{"compound": "Nb2AlC MAX phase", "space_group": "P63/mmc", "method": "r2SCAN with spin–orbit coupling + Boltzmann transport", "remark": "the same calculation in r2SCAN missed its lab check", "phonon-limited resistivity at 673 K (along a) [μΩ cm]": 31.6, "phonon-limited resistivity at 673 K (along c) [μΩ cm]": 166, "phonon-limited resistivity at 673 K (averaged over directions) [μΩ cm]": 43.2}
{"compound": "CdPd", "space_group": "P4/mmm", "method": "RPBE + Boltzmann transport", "remark": "the same calculation in r2SCAN missed its lab check", "phonon-limited resistivity at 673 K (along a) [μΩ cm]": 11.7, "phonon-limited resistivity at 673 K (along c) [μΩ cm]": 5.92, "phonon-limited resistivity at 673 K (averaged over directions) [μΩ cm]": 8.84}